DFT results

crystal	symmetry	case	theory	volumetric strain [%]
ordered Ge₀.₅Si₀.₅O₂	P321	pressurized to 9 GPa	r²SCAN	-14.07
Ge1 Sn2	P-3m1	pressurized to 1.5 GPa	GGA-PBE	-3.247
ordered FeS₀.₂₅Te₀.₇₅	I4mm	pressurized to 6 GPa	PBE+D3(BJ)	-8.381
ZrO2	P42/nmc	at 5 GPa	GGA-PBEsol	-2.461
Hf2 O6 Sn1	P-3m1	pressurized to 10 GPa	GGA-PBEsol	-3.672
Cr3 N4 Ta3 W2	P4mm	pressurized to 6 GPa	GGA-PBE	-1.856
Ba1 Ca1 O6 Zr2	P4/mmm	pressurized to 3 GPa	GGA-PBE	-1.881
ordered Hf₀.₇₅Ti₀.₂₅O₂	I-42m	pressurized to 4 GPa	GGA-PBEsol	-1.842
stishovite (SiO2)	P42/mnm	at 2 GPa	GGA-PBEsol	-0.681
Te1 Zn1	P6₃mc	pressurized to 6 GPa	GGA-PBEsol	-9.090
ordered Ga₀.₅Al₀.₅N	R-3m	pressurized to 6 GPa	GGA-PBEsol	-2.281
Al2 Ni5 Pt1	R-3m	pressurized to 2 GPa	GGA-PBE	-1.052
h-MgO	-	pressurized to 4 GPa	GGA-PBEsol	-2.858
Hf3 Pt1	P6₃/mmc	pressurized to 10 GPa	GGA-PBEsol	-5.736
TaNbRu2	P4mm	at 2 GPa	GGA-PBEsol	-0.790
Y2InGaO6	P-6m2	at 12 GPa	GGA-PBEsol	-6.163